Calculations on GaIn₃Mg₂O₈ [R3̄m] with DFT-PBE yield a calculated band gap of 1.9 eV.
Calculations on the (112̄0) facet of Al₅N₂P₃ [R3m] (5.4-Å-thick slab) with DFT-HSE06 yield a calculated band gap of 1.4 eV.
With r²SCAN+D3(BJ), we obtain for the (010) surface of ZrWGe2Si2 [Amm2] (7.1 Å film) a calculated band gap of 0.0 eV.
With HSE06@PBE, we obtain for the (0 1 0) facet of bismuth selenochloride [Pnma] (8.3-Å-thick slab) a calculated band gap of 2.8 eV.